First-principles data

ordered NaBr0.75Cl0.25 (Pm-3m, cubic), biaxial ε_∥ = -1%, (001) plane by LDA → computed band gap 4.33 eV
Cd2HgS2Se (P3m1, trigonal), +4.5% shear deformation between [0001] and [11-20] by PBEsol (remark: doubtful: the gap is so narrow that the bands may be crossed or inverted) → computed band gap 0.02 eV